First-principles data

crystal  space group  system  functional  remark  result
WAs  Pnma  +3% biaxial strain in the (001) plane  OFR2  -  density of states within about 0.2 eV of the Fermi level 0.446 states/eV per atom
monoclinic Ta6O  C2/m  -  r²SCAN+SOC  -  density of states within about 0.4 eV of the Fermi level 0.586 states/eV per atom
Co4Pt3  I4/mmm  -  PBEsol  -  volume 12.6 Å³/atom
hexagonal K6AsBi  P-6m2  biaxial ε_∥ = -1%, (10-10) plane  SevenNet-l3i5 (machine-learned potential)  -  energy relative to the unstrained cell 0.450 meV/atom; mean in-plane stress, positive in tension -0.166 GPa
tetragonal SnTiSe  P4/nmm  -  PBEsol  -  energy of formation -0.58 eV/atom
orthorhombic Ti2CaBaO6  Pmm2  biaxially strained by +2.4% in the (100) plane, cell otherwise fixed  HSE06  -  calculated smallest direct gap 4.344 eV
CdI2-type SiS2  -  -  HSE06+D3  -  calculated band gap 2.26 eV
rhombohedral ScGeSbSe4  R3m  -  optB86b-vdW  doubtful: it includes the strain energy of another functional's geometry  energy of formation -0.76 eV/atom
hexagonal In3ScC3  P63/mmc  -  PBEsol  -  elastic constant C33 181.0 GPa; elastic constant C44 72.04 GPa; Poisson's ratio (Hill average) 0.254; longitudinal speed of sound in a polycrystal 5.793 km/s; transverse speed of sound in a polycrystal 3.329 km/s; elastic Debye temperature 444.8 K
orthorhombic Au4Pd  Immm  -  r2SCAN  -  density 17.50 g/cm³; mean distance to the nearest neighbour 2.839 Å; lattice constant a 2.932 Å; lattice constant b 4.016 Å; lattice constant c 14.41 Å; mean distance from the Au site to its 12 nearest neighbours 2.889 Å
rhombohedral Na2CsAs  R-3m  -  HSEsol  -  volume 33.1 Å³/atom
Zr3TaSn2  P-3m1  -  PBEsol  -  bulk modulus 130 GPa
monoclinic MnZrO4  P21/c  at a pressure of 3 GPa  r2SCAN  -  lattice constant a 5.473 Å; lattice constant b 4.656 Å; lattice constant c 5.470 Å; density 5.380 g/cm³; mean distance to the nearest neighbour 1.915 Å; shortest distance from O to its first shell of neighbours 1.857 Å
monoclinic Al4In2N3P3  Cm  -  r2SCAN  -  calculated band gap 0.19 eV
tetragonal NiCaO2  P4/mmm  at a pressure of 12 GPa  LDA (VWN)  doubtful  spin polarisation near the Fermi level -33.13 %
trigonal IrRhCo8  P3m1  -  SevenNet-0 (machine-learned potential)  -  volume 11.7 Å³/atom